DFT results

pyrite-type PbO2 by r2SCAN => bulk modulus 161 GPa [experiment: PbO2 (III): bulk modulus 223 GPa]
rhombohedral calcium cadmium chloride Ca3CdCl8 in R-3m by r2SCAN+rVV10 shifted to the HSE06 gap => refractive index at 589 nm (across c) 1.75, refractive index at 589 nm (along c) 1.71
trigonal intermetallic Sc2Pd3Al in P-3m1 by r2SCAN => colour CIELAB (L*) 70, colour CIELAB (a*) 16, colour CIELAB (b*) 16, colour CIELAB (C*) 22
hexagonal intermetallic LaMn2Pt3 in P6/mmm by r2SCAN => volume 18.5 Å³/atom